Computed values

- InGa3Te2S2 in P3m1, No. 156, +3.38% shear deformation between [1-100] and [11-20]: rVV10 lowest Γ-point phonon frequency excluding acoustic modes (imaginary reported as negative) 18.82 cm⁻¹
- MgHgZn2S4 in R3m, No. 160: GGA-PBEsol θD from the mean sound velocity 267.7 K
- K3AgCl4 in Cmmm, No. 65: MACE-MPA-0 (machine-learned potential) (remark: doubtful: it relaxed to a cell whose proportions differ from the given one's by over 8%) Voigt–Reuss–Hill shear modulus 7.78 GPa, VRH Young's modulus 19.78 GPa, Poisson's ratio (Voigt–Reuss–Hill average) 0.271, speed of sound (longitudinal, polycrystalline) 3.189 km/s, polycrystalline shear wave velocity 1.788 km/s, θD from the mean sound velocity 188.0 K
- ZrRuAl in P-62m, No. 189: HSE06 hybrid DFT computed band gap Eg 0.0 eV